Simulation summary

Task: estimate the DFT (r2SCAN) result for Pd₇Ga₃ (#12) (-3% biaxial strain in the (001) plane) (remark: doubtful: the average over energy may be far from the value at the Fermi level itself, and can even change the other way).
Answer: electronic density of states near the Fermi level (within about 0.2 eV) 0.257 states/eV per atom